First-principles data

Calculations on substitutional Sr on the Ba site (Sr(Ba)) in barium iridium copper oxide (Ba2IrCuO6) [I4/m, No. 87] (1 out of 6) with PBEsol (remark: not the ground state; doubtful: two programs disagree under PBEsol) yield an average DOS within approximately ±0.4 eV of the Fermi level of 0.552 states/eV per atom, a spin polarisation in the vicinity of the Fermi level of 20.92 %, a net μ_spin per cell of 7.147 μ_B and a maximum site-projected spin moment of 1.040 μ_B.

Calculations on Ga3AlAs4 [Pmm2] with PBEsol yield a cell parameter a of 4.025 Å, a b lattice parameter of 8.055 Å and a c-axis length of 5.678 Å.

With HSE06, we obtain for substitutional Cd on the Mg site (Cd(Mg)) (next to 4 Mg and 12 Zn) in Mg-Ti-Zn compound Mg3TiZn8 [P3m1, No. 156] (1 out of 9) an average DOS within approximately ±0.4 eV of the Fermi level of 0.344 states/eV per atom.

Calculations on substitutional Y on the Zr site (Y(Zr)) (site 4 of 4) in strontium zirconium oxide (Sr4Zr4O11) [P1, No. 1] (1 out of 8) with PBEsol (remark: doubtful: the cell isn't fully relaxed) yield a net μ_spin per cell of 0.555 μ_B and a maximum site-projected spin moment of 0.033 μ_B.

With PET-OMat-S (machine-learned potential), we obtain for CdCu2Ga2S6Zn [P1, No. 1] a bulk elastic modulus of 68 GPa.

With PBEsol, we obtain for the (11-20) surface plane of zirconium gallium carbide (Zr2GaC) [R-3m, No. 166] (6.6 Å slab) a calculated bandgap of 0.00 eV.

With TM, we obtain for a neutral Ir-site vacancy (V(Ir)) in Mg-Sc-Ir-Pt compound MgScIrPt [P4mm, No. 99] (32-atom cell, μi = μi(pure element)) (remark: doubtful: it includes the strain energy of another functional's geometry) a formation energy E_f of 1.75 eV.

With r²SCAN, we obtain for the Ca-Pd-Bi compound CaPdBi [F-43m, No. 216] a volume of 25.8 Å³/atom.